Calculated properties

cubic hafnium monoboride
functional: PBE
N(E) within ~0.2 eV of EF: 0.557 states/eV per atom
average Fermi velocity: 6.739 10⁵ m/s

CrN (chromium nitride) (Fm-3m), lattice parameters set to NbN values
functional: PBEsol
remark: doubtful
N(E) within ~0.2 eV of EF: 0.856 states/eV per atom

CdSnAs2 (cadmium tin arsenide) (R3m)
functional: PBEsol
N(E) within ~0.2 eV of EF: 0.186 states/eV per atom
average Fermi velocity: 4.038 10⁵ m/s

ordered NbAs0.5P0.5 (Imm2), -1.5% equibiaxial strain in (001)
functional: LDA
N(E) within ~0.2 eV of EF: 0.182 states/eV per atom
strain energy Es: 8.733 meV per atom
mean in-plane stress (negative in compression): -5.633 GPa

Ca2FeMoBi4 (P-4m2), at 4.5 gigapascals
functional: PBE
N(E) within ~0.2 eV of EF: 0.587 states/eV per atom
spin polarisation of the electronic states near the Fermi level: -15.35 %
maximum spin magnetic moment on a single atom: 2.395 Bohr magnetons

cubic BaFeO3 (Pm-3m), -0.5% biaxial strain in the (001) plane
functional: r2SCAN
N(E) within ~0.2 eV of EF: 0.149 states/eV per atom
spin polarisation of the electronic states near the Fermi level: 37.50 %
maximum spin magnetic moment on a single atom: 3.382 Bohr magnetons

NbVN2 (P4/mmm)
functional: PBEsol
N(E) within ~0.2 eV of EF: 0.711 states/eV per atom
average Fermi velocity: 4.801 10⁵ m/s

NbMo (Cmm2), -1.5% biaxial strain in the (001) plane
functional: LDA
N(E) within ~0.2 eV of EF: 0.651 states/eV per atom